First-principles data

- methyl-functionalized amorphous SiO₂ (model of SiOCH) with 2.8 Si-CH₃/nm² and 1.4 OH/nm², reaction O-H* + SiCl4 → O-SiCl3* + HCl, 1.45 nm² supercell, gas pressure 10 Pa: transition-state theory on optB88-vdW//r2SCAN+rVV10 (remark: not checked against measurements; one patch of a glass that a learned potential made; the slab may have a lower form) Arrhenius activation energy of desorption of the gaseous product (250 °C) 0.24 eV, log10 of the rate constant of desorption of the gaseous product in s⁻¹ (250 °C) 11.5
- amorphous Si3N4 with 4.3 NH2 and 4.3 NH per nm², reaction NH2* + CF3C2H4SH → C3H4F3S* + NH3, 1.16 nm² cell, gas at 10 Pa: transition-state theory on rev-vdW-DF2//r2SCAN+rVV10 (remark: not checked against measurements; its edge-sharing tetrahedra may be unusually reactive; one patch of a glass that a learned potential made; the slab has a lower form) Arrhenius activation energy of desorption of the gaseous product (250 °C) 0.40 eV, log10 of the rate constant of desorption of the gaseous product in s⁻¹ (250 °C) 10.9